r2SCAN+rVV10 run on monoclinic SrAs2S4 (space group Cc) finished: energy spacing of the two uppermost valence bands = 0.13 eV
r2SCAN+U+rVV10 run on monoclinic (NH4)2Fe3(P2O7)2·2H2O (space group P2_1/c) finished: 2p orbital population per N atom (occupied states) = 4.2, occupied N 2p band centre relative to the VBM = -8.94 eV, 1s orbital population per H atom (occupied states) = 0.4, occupied H 1s band centre relative to the VBM = -9.17 eV, 3d orbital population per Fe atom (occupied states) = 6.2, occupied Fe 3d band centre relative to the VBM = -3.36 eV
DFT-r2SCAN run on tetragonal CaNi4Si6 (space group I-42m) finished: spectral reflectance R(λ) at 450 nm = 55 %, spectral reflectance R(λ) at 550 nm = 52 %, spectral reflectance R(λ) at 633 nm = 42 %, spectral reflectance R(λ) at 650 nm = 42 %
DFT-r2SCAN run on hexagonal CrFeIr6 (space group P-6m2) finished: chromium site moment = 1.97 μ_B
DFT-r2SCAN run on orthorhombic Ba2Pd5Ga4 (space group Fmmm) finished: second-order elastic constant C11 = 135 GPa, second-order elastic constant C12 = 54.8 GPa, second-order elastic constant C13 = 77.5 GPa, second-order elastic constant C22 = 78.6 GPa, second-order elastic constant C23 = 69.3 GPa, second-order elastic constant C33 = 130 GPa
r2SCAN+U run on Mg2WMoO6 (space group P1) finished: K_0 = 184 GPa
DFT-r2SCAN run on beta-Na2CuP2O7 finished: second-order elastic constant C46 = -0.2 GPa
DFT-r2SCAN run on Hf8CN4 (space group R-3m) finished: EFG tensor eigenvalue V_zz for C = -0.68 ×10²¹ V/m², η of the EFG at C = 0.00